Computed values

compound & space group & system & theory & result & experiment \\
\hline
Fe$_2$CuS$_6$ & P2$_1$2$_1$2 & - & r²SCAN+rVV10 & density ρ 4.73 g/cc; atomisation energy per atom 4.02 eV per atom; Fermi-level density of states 0.182 per eV per atom & - \\
half-Heusler NiLuSb & - & - & DFT-r2SCAN & density ρ 9.79 g/cc; energy relative to the most stable decomposition products -149 meV atom⁻¹; atomisation energy per atom 4.80 eV per atom & - \\
Ca$_3$GeO$_5$ & P6$_3$mc & - & DFT-r2SCAN & density ρ 3.52 g/cc; atomisation energy per atom 5.57 eV per atom & Ca3GeO5 (triclinic, P-1): density 3.55 g/cm³ \\
Zn$_2$As$_2$S & P222$_1$ & - & r²SCAN+rVV10 & density ρ 4.67 g/cc; energy relative to the most stable decomposition products 99 meV atom⁻¹; atomisation energy per atom 2.92 eV per atom & - \\
La$_2$SrC$_6$ & Fmmm & - & r²SCAN+rVV10 & density ρ 4.66 g/cc; energy relative to the most stable decomposition products 15 meV atom⁻¹; atomisation energy per atom 6.55 eV per atom; Fermi-level density of states 0.22 per eV per atom & - \\
Li2Hf(CN2)3 & R-3c & - & DFT-r2SCAN & density ρ 3.77 g/cc; energy relative to the most stable decomposition products -20 meV atom⁻¹; atomisation energy per atom 5.81 eV per atom & - \\
Al$_9$Ba$_5$H & P1 & no spin & DFT-r2SCAN & density ρ 3.94 g/cc; atomisation energy per atom 3.25 eV per atom; Fermi-level density of states 0.433 per eV per atom & - \\
ZnNi$_4$B$_4$ & Pmmn & - & DFT-r2SCAN & density ρ 7.39 g/cc; atomisation energy per atom 5.19 eV per atom; Fermi-level density of states 0.264 per eV per atom & - \\
ordered Na$_2$W$_{0.625}$Mo$_{0.375}$O$_4$ & P-43m & - & DFT-r2SCAN & density ρ 4.63 g/cc; energy relative to the most stable decomposition products 0 meV atom⁻¹; atomisation energy per atom 5.25 eV per atom & - \\
SnInPt$_2$La$_2$Ge$_2$ & Amm2 & - & DFT-r2SCAN & density ρ 9.46 g/cc; energy relative to the most stable decomposition products -10 meV atom⁻¹; atomisation energy per atom 5.06 eV per atom; Fermi-level density of states 0.41 per eV per atom & - \\
Mo$_3$Ta$_5$TiLa & P4/nmm & - & DFT-r2SCAN & density ρ 12.20 g/cc; atomisation energy per atom 6.61 eV per atom; Fermi-level density of states 0.967 per eV per atom & - \\
AlZn & R-3m & - & DFT-r2SCAN & density ρ 5.02 g/cc; energy relative to the most stable decomposition products 30 meV atom⁻¹; atomisation energy per atom 2.50 eV per atom; Fermi-level density of states 0.29 per eV per atom & - \\
Ir$_2$Zr & I4$_1$/amd & - & DFT-r2SCAN & density ρ 16.26 g/cc; energy relative to the most stable decomposition products -4 meV atom⁻¹; atomisation energy per atom 7.51 eV per atom; Fermi-level density of states 0.52 per eV per atom & - \\
TlSbO3 & P-31c & - & r²SCAN+rVV10 & density ρ 7.21 g/cc; energy relative to the most stable decomposition products -82 meV atom⁻¹; atomisation energy per atom 4.17 eV per atom & - \\
Pd$_8$H & F-43m & - & DFT-r2SCAN & density ρ 11.44 g/cc; atomisation energy per atom 3.91 eV per atom; Fermi-level density of states 1.329 per eV per atom & - \\
SnLuSbO$_6$ & P312 & - & DFT-r2SCAN & density ρ 7.42 g/cc; energy relative to the most stable decomposition products 31 meV atom⁻¹ & - \\
Zr3Nb2GaSi3 & P63/mcm & - & DFT-r2SCAN & density ρ 6.53 g/cc; atomisation energy per atom 5.97 eV per atom; Fermi-level density of states 0.261 per eV per atom & - \\
PaAs & Fm-3m & - & DFT-r2SCAN & density ρ 10.52 g/cc; energy relative to the most stable decomposition products -170 meV atom⁻¹; atomisation energy per atom 5.83 eV per atom; Fermi-level density of states 0.82 per eV per atom & - \\
Sn$_5$Au$_6$Pr$_3$ & Pmmn & - & DFT-r2SCAN & density ρ 11.19 g/cc; energy relative to the most stable decomposition products -10 meV atom⁻¹; Fermi-level density of states 0.35 per eV per atom & - \\
AlNaK$_4$S$_4$ & I-4 & - & DFT-PBE & density ρ 1.87 g/cc; energy relative to the most stable decomposition products 78 meV atom⁻¹; atomisation energy per atom 3.17 eV per atom & - \\
TiNbPd8 & R-3m & - & DFT-r2SCAN & density ρ 10.96 g/cc; energy relative to the most stable decomposition products 22 meV atom⁻¹; atomisation energy per atom 4.85 eV per atom; Fermi-level density of states 0.46 per eV per atom & - \\
Y$_3$CsTe$_4$ & R-3m & - & DFT-PBE & density ρ 5.43 g/cc; energy relative to the most stable decomposition products 14 meV atom⁻¹; atomisation energy per atom 4.24 eV per atom; Fermi-level density of states 0.33 per eV per atom & - \\
CaLuPd2 & Fm-3m & - & DFT-r2SCAN & density ρ 8.68 g/cc; atomisation energy per atom 4.44 eV per atom; Fermi-level density of states 0.47 per eV per atom & - \\
β-lithium boron nitride & - & - & DFT-r2SCAN & density ρ 1.78 g/cc; energy relative to the most stable decomposition products -203 meV atom⁻¹; atomisation energy per atom 4.38 eV per atom & density 1.737 g/cm³ (β, monoclinic, calculated from X-ray cell) \\
TiYKO$_4$ & P-42$_1$m & - & r²SCAN+rVV10 & density ρ 4.27 g/cc; energy relative to the most stable decomposition products -18 meV atom⁻¹; atomisation energy per atom 6.43 eV per atom & - \\
NdNi2As2 & P4/nmm & - & DFT-r2SCAN & density ρ 8.28 g/cc; energy relative to the most stable decomposition products -7 meV atom⁻¹; Fermi-level density of states 0.35 per eV per atom & - \\
Na$_3$VO$_4$ (sodium orthovanadate) & Pmn2$_1$ & - & DFT-r2SCAN & density ρ 2.60 g/cc; atomisation energy per atom 4.75 eV per atom & Na3VO4 (cubic): density 2.722 g/cm³ \\
Ni$_2$NbSi$_2$ & I4/mmm & - & DFT-r2SCAN & density ρ 6.93 g/cc; energy relative to the most stable decomposition products 43 meV atom⁻¹; atomisation energy per atom 5.61 eV per atom; Fermi-level density of states 0.50 per eV per atom & - \\
MnClF & R-3m & - & r²SCAN+rVV10 & density ρ 3.58 g/cc; energy relative to the most stable decomposition products 24 meV atom⁻¹; atomisation energy per atom 4.15 eV per atom & - \\
V$_{12}$B$_{16}$H & Cmm2 & - & DFT-r2SCAN & density ρ 5.47 g/cc; atomisation energy per atom 6.25 eV per atom; Fermi-level density of states 0.411 per eV per atom & - \\
AuBaSi & Pmmm & - & DFT-r2SCAN & density ρ 7.32 g/cc; energy relative to the most stable decomposition products 60 meV atom⁻¹; atomisation energy per atom 4.03 eV per atom; Fermi-level density of states 0.75 per eV per atom & - \\
Pb$_2$RbCl$_5$ & I4/mcm & - & r²SCAN+rVV10 & density ρ 5.06 g/cc; energy relative to the most stable decomposition products 6 meV atom⁻¹; atomisation energy per atom 3.39 eV per atom & Pb2RbCl5 (monoclinic, P21/c): density 5.041 g/cm³ \\